First-principles data

Compound & Case & Functional & Remark & Result \\
\hline
Rh_4 on Si(111):CH3, one CH3 per outermost Si atom & before reaction with the surface & DFT (PBEsol) & the same calculation in r2SCAN+rVV10 missed its lab check; rests on an intact structure that is metastable against reacting with the surface; the flat form may be barely stable, or a saddle; the flat form isn't level & energy of the heaped or upright form less the flat-lying form -2.60 eV \\
reaction SiFClBrI(g) → SiClBrI(g) + F(g) & - & B2GP-PLYP-D3(BJ)//ωB97X-D3(BJ) & not checked against measurements & bond dissociation energy at 0 K 6.29 eV \\